W3GaAl3Ge2 [C2] was studied in r2SCAN, where its bulk modulus equals 185 GPa.
TiCoRhSn [F-43m] was studied in r2SCAN, where its bulk modulus equals 181 GPa.
Na2Ba6Mn2Ru2O17 [P63/mmc] was studied in r²SCAN+U, where its bulk modulus equals 80 GPa.
Within r2SCAN, Ba2SrBiO6 [P21/c] is found to have a bulk modulus of 91 GPa.
DyPtF7 [P21/c] was studied in r2SCAN, where its bulk modulus equals 59 GPa.
C2H7ClN4O4S [P-1] was studied in r²SCAN+rVV10, where its bulk modulus equals 18 GPa.
Y2Au5Al8Si2 [Cmmm] was studied in r2SCAN, where its bulk modulus equals 115 GPa.
Within r²SCAN+U, MgFeTi(PO4)3 [R3c] is found to have a bulk modulus of 138 GPa.
Within r2SCAN, Ca2BN2Cl [Pnma] is found to have a bulk modulus of 67 GPa.
Within r2SCAN, FeNiRhCu [F-43m] is found to have a bulk modulus of 205 GPa.
PdRuF6 [R-3] was studied in r2SCAN, where its bulk modulus equals 37 GPa.
Within r²SCAN+U, Ba2MnO4 [I4/mmm] is found to have a bulk modulus of 109 GPa.
Within r2SCAN, Sc6Cu5Si [Cmmm] is found to have a bulk modulus of 96 GPa.
Sr(N3)F [P21/m] was studied in r2SCAN, where its bulk modulus equals 37 GPa.
Ca2Rh4Ga3Ge [P-4m2] was studied in r2SCAN, where its bulk modulus equals 117 GPa.
Y2Pd3ZnSi4 [P-4m2] was studied in r2SCAN, where its bulk modulus equals 132 GPa.
Within r2SCAN, La12Ni6Au [Im-3] is found to have a bulk modulus of 42 GPa.
Within r²SCAN+U, orthorhombic LiMnO2 is found to have a bulk modulus of 116 GPa.
Zr4N3 [C2/m] was studied in r2SCAN, where its bulk modulus equals 210 GPa.
Within r2SCAN, La2Ir3PtGa4 [P-4m2] is found to have a bulk modulus of 142 GPa.
Y4As2PS [P2/m] was studied in r2SCAN, where its bulk modulus equals 88 GPa.
TaRu3Ge2 [P4/mmm] was studied in r2SCAN, where its bulk modulus equals 245 GPa.
KTlO2 [R-3m] was studied in r2SCAN, where its bulk modulus equals 85 GPa.
Within r2SCAN, KAgNpS3 [Cmcm] is found to have a bulk modulus of 33 GPa.
CaScIn [P63/mmc] was studied in r2SCAN, where its bulk modulus equals 48 GPa.
ZrPtZn11 [C2/m] was studied in r2SCAN, where its bulk modulus equals 116 GPa.
ZrRh6Ga5 [Cmmm] was studied in r2SCAN, where its bulk modulus equals 205 GPa.
Within r2SCAN, Ir5PdAl6 [Cmmm] is found to have a bulk modulus of 235 GPa.
MgCrSe2 [P4/mmm] was studied in r2SCAN, where its bulk modulus equals 74 GPa.
Within r2SCAN, Co2PtSe4 [Fd-3m] is found to have a bulk modulus of 119 GPa.
MgAg6Ge [P4/mmm] was studied in r2SCAN, where its bulk modulus equals 91 GPa.
Within r2SCAN, La5Ga2Si [I4/mcm] is found to have a bulk modulus of 48 GPa.